Calculated properties

[DFT (r2SCAN)] low-density non-crystalline InGaZnO4 (mass density 5.24 g/cm³), Zn atom (neighbours O at 1.91, 1.94 and 1.95 Å; nearest metal Ga at 3.02 Å; 3.47 Å from the defect) at interstitial H (charge +1; as a hydroxyl; nearest metals Zn at 2.6 Å, Zn at 2.6 Å, In at 2.8 Å, In at 2.9 Å and Ga at 3.2 Å) (remark: such values missed their lab check; a learned potential made the glass): ⁶⁷Zn NMR quadrupolar coupling parameter C_Q = 46.4 MHz, quadrupolar asymmetry parameter ηQ = 0.40